First-principles data

low-density a-InGaZnO4 model with ρ = 5.24 g·cm⁻³, Zn atom (neighbours O at 1.94, 1.96, 1.99 and 2.12 Å; nearest metal Zn at 3.07 Å; 2.71 Å from the defect) at interstitial H (charge +1; as a hydroxyl; nearest metals In at 2.6 Å, Zn at 2.7 Å, Zn at 2.7 Å, Zn at 2.7 Å and Ga at 3.3 Å) / HSE06 on r2SCAN geometries (remark: such values missed their lab check; a learned potential made the glass) / ⁶⁷Zn quadrupolar coupling constant C_Q 13.3 MHz / asymmetry parameter η of the electric field gradient tensor 0.71